Simulation summary

Crystal, Space group, Functional, N(E) within ~0.2 eV of EF [states/eV per atom]
AsSe2, "R-3m, no. 166", r2SCAN+D3(BJ), 0.510